Crystal, Symmetry, Method, Result
orthorhombic Pt₈Y₂P, "Amm2, orthorhombic", DFT-r2SCAN, Im ε_inter at ħω = 0.5 eV 73; Im ε_inter at ħω = 0.75 eV 48; Im ε_inter at ħω = 1 eV 47; Im ε_inter at ħω = 1.25 eV 43; Im ε_inter at ħω = 1.5 eV 35; Im ε_inter at ħω = 2 eV 23
Cu5AuZn7, Imm2, DFT-r2SCAN, Im ε_inter at ħω = 0.5 eV 124; Im ε_inter at ħω = 0.75 eV 53; Im ε_inter at ħω = 1 eV 32; Im ε_inter at ħω = 1.25 eV 34; Im ε_inter at ħω = 1.5 eV 38; Im ε_inter at ħω = 2 eV 26
monoclinic Au₂La₈Si, "C2/m, monoclinic", DFT-r2SCAN, Im ε_inter at ħω = 0.5 eV 79; Im ε_inter at ħω = 0.75 eV 63; Im ε_inter at ħω = 1 eV 48; Im ε_inter at ħω = 1.25 eV 41; Im ε_inter at ħω = 1.5 eV 34; Im ε_inter at ħω = 2 eV 22
rhombohedral Zn₁₆CuLa₂, "R3m, rhombohedral", DFT-r2SCAN, Im ε_inter at ħω = 3 eV 12; Im ε_inter at ħω = 5 eV 6.6
monoclinic Ga₄AuPt₂, "C2/m, monoclinic", DFT-r2SCAN, Im ε_inter at ħω = 0.5 eV 63; Im ε_inter at ħω = 0.75 eV 43; Im ε_inter at ħω = 1 eV 34; Im ε_inter at ħω = 1.25 eV 23; Im ε_inter at ħω = 1.5 eV 13; Im ε_inter at ħω = 2 eV 8.9
monoclinic Mn₂CoSr₃O₉, "C2/m, monoclinic", r2SCAN+U, Im ε_inter at ħω = 0.5 eV 7.0; Im ε_inter at ħω = 0.75 eV 1.4; Im ε_inter at ħω = 1 eV 0.60; Im ε_inter at ħω = 1.25 eV 0.67; Im ε_inter at ħω = 1.5 eV 1.2; Im ε_inter at ħω = 2 eV 8.4
monoclinic In₅Te, "Cm, monoclinic", DFT-r2SCAN, Im ε_inter at ħω = 3 eV 9.8; Im ε_inter at ħω = 5 eV 3.1
Mg16TaAl12, I-43m, DFT-r2SCAN, Im ε_inter at ħω = 0.5 eV 169; Im ε_inter at ħω = 0.75 eV 106; Im ε_inter at ħω = 1 eV 64; Im ε_inter at ħω = 1.25 eV 70; Im ε_inter at ħω = 1.5 eV 56; Im ε_inter at ħω = 2 eV 33
tetragonal AlVAsO, "P4/nmm, tetragonal", DFT-r2SCAN, Im ε_inter at ħω = 3 eV 11; Im ε_inter at ħω = 5 eV 9.7
rhombohedral NbSc₁₂C₇, "R3̄, rhombohedral", DFT-r2SCAN, Im ε_inter at ħω = 0.5 eV 39; Im ε_inter at ħω = 0.75 eV 22; Im ε_inter at ħω = 1 eV 17; Im ε_inter at ħω = 1.25 eV 14; Im ε_inter at ħω = 1.5 eV 18; Im ε_inter at ħω = 2 eV 12
antiperovskite InNd₃N, -, DFT-r2SCAN, Im ε_inter at ħω = 3 eV 11; Im ε_inter at ħω = 5 eV 8.0
cubic BiSr₆O₈, "Fm3̄m, cubic", DFT-r2SCAN, Im ε_inter at ħω = 3 eV 0.25; Im ε_inter at ħω = 5 eV 2.6
cubic GaAgPdMg, "F4̄3m, cubic", DFT-r2SCAN, Im ε_inter at ħω = 3 eV 12; Im ε_inter at ħω = 5 eV 4.5
tetragonal ZnPd₇Ba₂P₃, "I4̄m2, tetragonal", DFT-r2SCAN, Im ε_inter at ħω = 3 eV 8.5; Im ε_inter at ħω = 5 eV 5.3
ScPdSn4, I4/mcm, DFT-r2SCAN, Im ε_inter at ħω = 3 eV 17; Im ε_inter at ħω = 5 eV 6.6
orthorhombic In₄IrY, "Pmma, orthorhombic", DFT-r2SCAN, Im ε_inter at ħω = 3 eV 15; Im ε_inter at ħω = 5 eV 7.8
SrMg2Zn3, Cmcm, DFT-r2SCAN, Im ε_inter at ħω = 0.5 eV 77; Im ε_inter at ħω = 0.75 eV 59; Im ε_inter at ħω = 1 eV 48; Im ε_inter at ħω = 1.25 eV 36; Im ε_inter at ħω = 1.5 eV 27; Im ε_inter at ħω = 2 eV 22
Ag4Ga3Al, C2/m, DFT-r2SCAN, Im ε_inter at ħω = 0.5 eV 85; Im ε_inter at ħω = 0.75 eV 57; Im ε_inter at ħω = 1 eV 48; Im ε_inter at ħω = 1.25 eV 42; Im ε_inter at ħω = 1.5 eV 28; Im ε_inter at ħω = 2 eV 21
tetragonal GaRh₃La₂Ge₄, "P4̄m2, tetragonal", DFT-r2SCAN, Im ε_inter at ħω = 3 eV 11; Im ε_inter at ħω = 5 eV 8.3
Y3Zr7Ir4, C2/m, DFT-r2SCAN, Im ε_inter at ħω = 0.5 eV 75; Im ε_inter at ħω = 0.75 eV 48; Im ε_inter at ħω = 1 eV 37; Im ε_inter at ħω = 1.25 eV 28; Im ε_inter at ħω = 1.5 eV 23; Im ε_inter at ħω = 2 eV 19
rhombohedral Ni₂ScLa, "R3̄m, rhombohedral", DFT-r2SCAN, Im ε_inter at ħω = 3 eV 11; Im ε_inter at ħω = 5 eV 6.5
monoclinic Pt₆Sr₂GeAs, "C2/m, monoclinic", DFT-r2SCAN, Im ε_inter at ħω = 3 eV 13; Im ε_inter at ħω = 5 eV 4.8
monoclinic BiIn₂Mg₈, "C2/m, monoclinic", DFT-r2SCAN, Im ε_inter at ħω = 0.5 eV 137; Im ε_inter at ħω = 0.75 eV 81; Im ε_inter at ħω = 1 eV 63; Im ε_inter at ħω = 1.25 eV 42; Im ε_inter at ħω = 1.5 eV 33; Im ε_inter at ħω = 2 eV 21
hexagonal MnTi₆Ge₂, "P6̄2m, hexagonal", DFT-r2SCAN, Im ε_inter at ħω = 0.5 eV 73; Im ε_inter at ħω = 0.75 eV 46; Im ε_inter at ħω = 1 eV 39; Im ε_inter at ħω = 1.25 eV 32; Im ε_inter at ħω = 1.5 eV 29; Im ε_inter at ħω = 2 eV 19
cubic ordered Ba₀.₅Ca₀.₅Mg₀.₅Zn₀.₅, "F4̄3m, cubic", DFT-r2SCAN, Im ε_inter at ħω = 3 eV 6.3; Im ε_inter at ħω = 5 eV 2.6
TaMnRu2, Fm-3m, DFT-r2SCAN, Im ε_inter at ħω = 0.5 eV 54; Im ε_inter at ħω = 0.75 eV 25; Im ε_inter at ħω = 1 eV 24; Im ε_inter at ħω = 1.25 eV 24; Im ε_inter at ħω = 1.5 eV 29; Im ε_inter at ħω = 2 eV 26
rhombohedral GaAg₂PdSc₄, "R3̄m, rhombohedral", DFT-r2SCAN, Im ε_inter at ħω = 3 eV 8.3; Im ε_inter at ħω = 5 eV 8.3
tetragonal Zn₃PtMg₄, "P4/mmm, tetragonal", DFT-r2SCAN, Im ε_inter at ħω = 3 eV 6.1; Im ε_inter at ħω = 5 eV 2.3
La4SnPS2, P2/m, r2SCAN+rVV10, Im ε_inter at ħω = 3 eV 7.6; Im ε_inter at ħω = 5 eV 6.5
tetragonal Al₉Pd₂Sr, "I4₁/amd, tetragonal", DFT-r2SCAN, Im ε_inter at ħω = 3 eV 16; Im ε_inter at ħω = 5 eV 5.5
monoclinic AuPd₄Nb, "C2/m, monoclinic", DFT-r2SCAN, Im ε_inter at ħω = 3 eV 23; Im ε_inter at ħω = 5 eV 6.1
AgGe2Te4, P-42m, r2SCAN+rVV10, Im ε_inter at ħω = 0.5 eV 7.0; Im ε_inter at ħω = 0.75 eV 1.3; Im ε_inter at ħω = 1 eV 4.5; Im ε_inter at ħω = 1.25 eV 6.6; Im ε_inter at ħω = 1.5 eV 7.7; Im ε_inter at ħω = 2 eV 8.5